First-principles data

When the reaction Hf(NMe2)4 → Hf(NMe2)3* + NMe2* (Hf(NMe2)4 = tetrakis(dimethylamido)hafnium) at a full inhibitor layer of aniline (bound by aniline → C6H6N* + ½ H2; 3.5 per nm²) on W(110), with half a layer of O in threefold hollows (2×1) (1.70 nm² cell, gas at 10 Pa) is calculated with transition-state theory on rev-vdW-DF2//r2SCAN+rVV10 (remark: not checked against measurements; from a constrained structure, not a true saddle; the inhibitors move aside, over an unknown barrier; the product can fall back, so it assumes a further step that takes 1 s; with estimated vibrations), the log10(net TOF / s⁻¹) at 150 °C, without competing reactions is -32.6, the log10(net TOF / s⁻¹) at 250 °C, without competing reactions is -29.2 and the log10(net TOF / s⁻¹) at 350 °C, without competing reactions is -27.8. We ran transition-state theory on ωB97M-V//r2SCAN+rVV10 on H2O adsorbed on a full inhibitor layer of butylphosphonic acid (bound by BuPO3H2 + OH* → PC4H10O3* + H2O; 5.4 per nm²) on amorphous Al2O3 surface with an OH density of 7.2 nm⁻² (lateral cell area: 1.11 nm²) (remark: r2SCAN+rVV10 missed its lab check on layers' densities and losses; one patch of a glass that a learned potential made; the reference surface relaxed to a lower form; the slab has a lower form) and found that its Arrhenius desorption activation energy of the intact molecule at 250 °C is 0.32 eV, its common logarithm of k_des in s⁻¹ for the molecularly adsorbed species leaving intact at 150 °C is 12.1 and its common logarithm of k_des in s⁻¹ for the molecularly adsorbed species leaving intact at 250 °C is 12.8. When the reaction OMe* + HfCl4 → Cl* + HfCl3(OMe) on alpha-cristobalite SiO2(101) with 4.9 surface OCH3 sites/nm² (1.63 nm² slab cell, gas phase at 10 Pa) is calculated with transition-state theory on optB88-vdW//r2SCAN+rVV10 (remark: r2SCAN+rVV10 missed its lab check on sticking probabilities), the activation energy for reaction out of the adsorbed state from the Arrhenius equation at 250 °C is 1.36 eV, the log10 k_fwd (k_fwd in s⁻¹, adsorbed reactant) at 250 °C is -1.8, the log10 of the back-reaction rate constant in s⁻¹ at 250 °C is 8.3 and the log10 of the reaction probability at 250 °C is -9.8. We ran optB88-vdW//r2SCAN+rVV10 on MoO2Cl2 adsorbed on a full inhibitor layer of (dimethylamino)trimethylsilane (bound by SiMe3(NMe2) + H* → SiC3H9* + C2H7N; 3.1 per nm²) on OH-covered m-HfO2(-111) (terminal hydroxyls: 2.3 nm⁻², bridging hydroxyls: 2.3 nm⁻²) (lateral cell area: 1.31 nm²) (remark: not checked against measurements) and found that its molecular E_ads, negative for exothermic adsorption is -0.46 eV. When the reaction [C6H5N]H* + AlH3(NMe3) → [C6H5N]AlH2(NMe3)* + H2 (AlH3(NMe3) = trihydrido(trimethylamine)aluminium) at a full inhibitor layer of aniline (bound by aniline → C6H6N* + ½ H2; 4.5 per nm²) on TiN (100), bare (1.78 nm² slab cell, gas phase at 10 Pa) is calculated with transition-state theory on optB88-vdW//r2SCAN+rVV10 (remark: not checked against measurements; with estimated vibrations), the log10 of the back-reaction rate constant in s⁻¹ at 250 °C is 4.2 and the log10 of the reaction probability at 250 °C is -22.1. We ran transition-state theory on optB88-vdW//r2SCAN+rVV10 on the reaction [C4H7O2]* + Ru(EtCp)2 → EtCp* + [C4H7O2]Ru(EtCp)* (Ru(EtCp)2 = bis(ethylcyclopentadienyl)ruthenium) at a full inhibitor layer of butanoic acid (bound by nPrCOOH → C4H7O2* + ½ H2; 6.1 per nm²), less one molecule per cell, on clean Cu(111) surface (1.48 nm² slab cell, gas phase at 10 Pa) (remark: not checked against measurements; a surface atom is drawn up, over an unknown barrier; from a constrained structure, not a true saddle; the final products' energy is unknown; with estimated vibrations) and found that its log10(net TOF / s⁻¹) at 150 °C, without competing reactions is -57.0, its log10(net TOF / s⁻¹) at 250 °C, without competing reactions is -46.2 and its log10(net TOF / s⁻¹) at 350 °C, without competing reactions is -38.9. When the reaction Cu(dmap)2 → Cu(dmap)* + dmap* (Cu(dmap)2 = bis(1-dimethylamino-2-propoxo)copper) on bare Ru(0001) (1.57 nm² cell, gas at 10 Pa) is calculated with transition-state theory on r2SCAN+rVV10 (remark: this method missed its lab check on sticking probabilities; a higher saddle may lie on the way; the adsorbed molecule has a nearly broken bond; with estimated vibrations), the log10 of the frequency factor for reaction of the adsorbed molecule in s⁻¹ at 250 °C is 12.5 and the log10 k_fwd (k_fwd in s⁻¹, adsorbed reactant) at 250 °C is 1.7. When the reaction O-H* + Ru(C6H6)(chd) → O-Ru(C6H6)(chd·H)* (Ru(C6H6)(chd) = (benzene)(1,3-cyclohexadiene)ruthenium) on hydroxylated monoclinic ZrO2(-111), with 4.5 bridging OH per nm² (1.33 nm² cell, gas at 10 Pa) is calculated with transition-state theory on r2SCAN+rVV10 (remark: this method missed its lab check on sticking probabilities; a lower path may exist; the saddle may be that of another motion; with estimated vibrations), the activation energy for reaction out of the adsorbed state from the Arrhenius equation at 250 °C is 1.16 eV, the log10 of the frequency factor for reaction of the adsorbed molecule in s⁻¹ at 250 °C is 12.1, the log10 k_fwd (k_fwd in s⁻¹, adsorbed reactant) at 250 °C is 0.9, the log10 of the back-reaction rate constant in s⁻¹ at 250 °C is 10.5 and the base-10 logarithm of the per-site forward rate in s⁻¹ at 250 °C, assuming no reverse reaction is -4.6. When the reaction [C6H6N]* + MoO2Cl2 → Cl* + [C6H6N]MoO2Cl at a full inhibitor layer of aniline (bound by aniline → C6H6N* + ½ H2; 4.3 per nm²) on bare NiAl(110) (0.92 nm² cell, gas at 10 Pa) is calculated with transition-state theory on rev-vdW-DF2//r2SCAN+rVV10 (remark: not checked against measurements; from a constrained structure, not a true saddle; the top may be a constrained point on the way into the layer; with estimated vibrations), the log10(net TOF / s⁻¹) at 250 °C, without competing reactions is -13.1, the log10(net TOF / s⁻¹) at 400 °C, without competing reactions is -10.4 and the log10(net TOF / s⁻¹) at 550 °C, without competing reactions is -8.7. We ran transition-state theory on r2SCAN+rVV10 on bis(ethylcyclopentadienyl)ruthenium adsorbed on a full inhibitor layer of aniline (bound by aniline → C6H6N* + ½ H2; 2.4 per nm²), less one molecule per cell, on clean Ta(110) surface (lateral cell area: 1.23 nm²) (remark: not checked against measurements; with estimated vibrations) and found that its Arrhenius desorption activation energy of the intact molecule at 250 °C is 2.67 eV, its log10(ν_des / s⁻¹) for desorption of the intact molecule at 250 °C is 18.0, its common logarithm of k_des in s⁻¹ for the molecularly adsorbed species leaving intact at 150 °C is -13.9, its common logarithm of k_des in s⁻¹ for the molecularly adsorbed species leaving intact at 250 °C is -7.8 and its common logarithm of k_des in s⁻¹ for the molecularly adsorbed species leaving intact at 350 °C is -3.7. When the reaction [C6H5N]H* + Al(iBu)3 → [C6H5N]Al(iBu)2* + isobutane (Al(iBu)3 = triisobutylaluminium) at a full inhibitor layer of aniline (bound by aniline → C6H6N* + ½ H2; 2.6 per nm²) on clean Mo(110) surface (1.54 nm² slab cell, gas phase at 10 Pa) is calculated with transition-state theory on r2SCAN+rVV10 (remark: not checked against measurements; with estimated vibrations), the activation energy for reaction out of the adsorbed state from the Arrhenius equation at 250 °C is 0.93 eV, the log10 of the frequency factor for reaction of the adsorbed molecule in s⁻¹ at 250 °C is 11.9, the log10 k_fwd (k_fwd in s⁻¹, adsorbed reactant) at 250 °C is 3.0, the log10 of the back-reaction rate constant in s⁻¹ at 250 °C is -3.8, the Ea,des of the gaseous product at 250 °C (Arrhenius) is 0.53 eV and the log₁₀ of the Arrhenius prefactor for desorption of the gaseous reaction product, in s⁻¹, at 250 °C is 16.2. We ran transition-state theory on HSE06-D3(BJ)//r2SCAN+rVV10 on the reaction [C2H5O]* + Ru(tmm)(CO)3 → [C2H5O]Ru(tmm)(CO)2* + CO (Ru(tmm)(CO)3 = tricarbonyl(trimethylenemethane)ruthenium) at a full inhibitor layer of ethanol (bound by EtOH + OH* → C2H5O* + H2O; 5.7 per nm²) on native oxide of Co metal (wurtzite CoO(0001) model, 5.7 bridging OH groups per nm²) (1.40 nm² slab cell, gas phase at 10 Pa) (remark: not checked against measurements; from a constrained structure, not a true saddle; the final products' energy is unknown; with estimated vibrations) and found that its log10(net TOF / s⁻¹) at 150 °C, without competing reactions is -56.9, its log10(net TOF / s⁻¹) at 250 °C, without competing reactions is -46.1 and its log10(net TOF / s⁻¹) at 350 °C, without competing reactions is -38.8. When tetrakis(dimethylamido)hafnium adsorbed on (0001) face of beta-Si3N4 carrying 6.0 silicon-hydrogen bonds and 6.0 NH groups per square nanometre (lateral cell area: 1.50 nm²) is calculated with r2SCAN+rVV10 (remark: not checked against measurements), the molecular E_ads, negative for exothermic adsorption is -0.84 eV. When the reaction [C4H7O]* + Hf(NMe2)4 → NMe2* + [C4H7O]Hf(NMe2)3* (Hf(NMe2)4 = tetrakis(dimethylamido)hafnium) at a full inhibitor layer of butanal (bound by butanal → C4H7O* + ½ H2; 6.1 per nm²), less one molecule per cell, on clean Co(0001) surface (1.47 nm² slab cell, gas phase at 10 Pa) is calculated with transition-state theory on optB88-vdW//r2SCAN+rVV10 (remark: not checked against measurements; from a constrained structure, not a true saddle; the final products' energy is unknown; the reference layer relaxed to a lower form; with estimated vibrations), the log10(net TOF / s⁻¹) at 150 °C, without competing reactions is -42.0, the log10(net TOF / s⁻¹) at 250 °C, without competing reactions is -35.0 and the log10(net TOF / s⁻¹) at 350 °C, without competing reactions is -30.3. We ran optB88-vdW//r2SCAN+rVV10 on the reaction Ru(EtCp)(dmpd) → C14H19Ru* + H* (by C-H scission, on the surface's metal atoms; Ru(EtCp)(dmpd) = (2,4-dimethylpentadienyl)(ethylcyclopentadienyl)ruthenium) on bare cubic TaN(100), distorted (1.54 nm² cell) (remark: not checked against measurements; its electronic state is in doubt; other bonds change too; the ideal slab's distortion is peculiar to this cell) and found that its reaction energy to the adsorbed products, relative to the separated reactants is -2.50 eV. We ran r2SCAN+rVV10 on the reaction Si-H* + GeCl4 → Si-GeCl3* + HCl on hydrogen-passivated Si0.5Ge0.5(100)-(2×1) surface with a single H on every dimer atom (lateral cell area: 1.22 nm²) (remark: not checked against measurements; one random arrangement of the alloy; other bonds change too) and found that its reaction energy to the adsorbed products, relative to the separated reactants is -0.44 eV, its reaction energy between isolated reactants and isolated products is -0.29 eV and its desorption energy E_des of the gas-phase product is 0.15 eV. We ran r2SCAN+rVV10 on the reaction Si-H* + RuCp2 → Si-Ru(C5H5)* + CpH (RuCp2 = bis(cyclopentadienyl)ruthenium) on Si(100)-(2×1) surface with one NH2 and one H per dimer and all NH2 groups aligned on one side of the row (lateral cell area: 1.18 nm²) and found that its r(Ru–Si) for the bond formed, product structure is 2.42 Å. We ran transition-state theory on rev-vdW-DF2//r2SCAN+rVV10 on the reaction Ru(EtCp)2 → C14H17Ru* + H* (by C-H scission; Ru(EtCp)2 = bis(ethylcyclopentadienyl)ruthenium) at a full inhibitor layer of butanethiol (bound by BuSH + OH* → C4H9S* + H2O; 3.8 per nm²), less one molecule per cell, on model ruthenium native oxide, disordered RuO2 on Ru(0001), OH density 3.8 per nm² (1.57 nm² slab cell, gas phase at 10 Pa) (remark: not checked against measurements; an unconfirmed saddle; its electronic state is in doubt; one patch of a glass that a learned potential made; the product can fall back, so it assumes a further step that takes 1 s; the reference layer relaxed to a lower form; with estimated vibrations) and found that its log10(net TOF / s⁻¹) at 150 °C, without competing reactions is -29.8, its log10(net TOF / s⁻¹) at 250 °C, without competing reactions is -26.9 and its log10(net TOF / s⁻¹) at 350 °C, without competing reactions is -24.9.